compound & system & theory & remark & Bader effective charge of molybdenum in the ground state [e] & Bader charge on Mo in the core-hole state, including the charge of the hole [e] & spread of the Mo 3d5/2 initial-state shifts across like atoms (highest minus lowest) [eV] \\
\hline
clean Mo(110) & surface Mo atom (bonded to H and 10 Mo; level with the adsorbate-free surface's top heavy atom; one of 2 alike) beside the adsorbed product of the step Et* → CH2=CH2* + H* (earlier: Et is adsorbed alone), adsorbate coverage of 0.89 per nm² & r2SCAN on r2SCAN+rVV10 geometries & the product may have lower forms & 0.11 & -0.33 & 0.08 \\